Calculated properties

ordered KCl₀.₇₅Br₀.₂₅ [Pmmm], (010) biaxial strain, ε = -2.4% / DFT (LDA) / longest distance from K to its first shell of neighbours: 3.743 Å / strain normal to the (010) plane: 1.823 %
K₂Li₃GaO₄ [P2₁/c], (001) biaxial strain, ε = +0.8% / DFT-PBE / longest distance from K to its first shell of neighbours: 3.073 Å / strain normal to the (001) plane: -0.529 %
KLaPt₂Sb₂ [Pmm2], (001) biaxial strain, ε = -0.5% / DFT-PBE / longest distance from K to its first shell of neighbours: 3.488 Å / strain normal to the (001) plane: 0.465 %
K₄Sb₂O₅ [Amm2] / DFT-PBE / longest distance from K to its first shell of neighbours: 2.947 Å
K2S3 [Cmc21], +3% biaxial strain in the (001) plane / DFT-PBEsol / longest distance from K to its first shell of neighbours: 3.606 Å / strain normal to the (001) plane: -1.880 %
K2NiAs2 [Cmcm], -1.2% biaxial strain in the (100) plane / DFT (LDA) / longest distance from K to its first shell of neighbours: 3.845 Å / strain normal to the (100) plane: 1.187 %
K₂SnO₃ [Pnma], (100) biaxial strain, ε = +3% / DFT-PBEsol / longest distance from K to its first shell of neighbours: 3.142 Å / strain normal to the (100) plane: -0.966 %
KHg [P1̄], (001) biaxial strain, ε = +1.5% / DFT-PBEsol / longest distance from K to its first shell of neighbours: 4.307 Å / strain normal to the (001) plane: -1.201 %
K₂Te₃ [Pnma], (001) biaxial strain, ε = +0.75% / DFT-PBEsol / longest distance from K to its first shell of neighbours: 3.876 Å / strain normal to the (001) plane: -0.715 %